S diffusion along the Mo(110)/Ti-terminated TiN(111) coincidence interface, domain-matched at 14:13 surface unit cells, 0.8° twist, TiN carrying strains of 0.2% and -2.7% by RPBE (remark: the same calculation in r2SCAN missed its lab check; an idealized interface) → migration barrier of the S interstitial or interstitialcy (along [-111]) 2.32 eV, migration barrier of the S interstitial or interstitialcy (along [1-12]) 2.32 eV